Computed values

| compound | system | method | valence band maximum below the vacuum level [eV] |
|---|---|---|---|
| hafnia | thin film exposing the (100) face, thickness ≈ 9 Å, Sn substituted for the outermost Hf | DFT (LDA) | 5.9 |